First-principles data

At the ωB97M-V/C-PCM//B3LYP-D4 level, the CH3C(O)OOH + Ge(OH)3(GeH3) reaction yielding CH3COOH + Ge(OH)3(OGeH3) in water (un-ionized molecules at 1 M in pure water, without explicit solvation) (remark: checked against only a few measurements) shows a reaction free energy at 25 °C of -369.0 kJ mol⁻¹.

According to LC-ωPBE-D3(BJ)/SMD//B3LYP-D4, the aqueous reaction H2SO4 + Si(OH)3(OSiF(OH)2) → SiF(OH)2(OS(O)2(OH)) + Si(OH)4 (un-ionized molecules at 1 M in pure water, without explicit solvation) (remark: checked against only a few measurements) has a reaction free energy at 25 °C of 27.6 kJ mol⁻¹.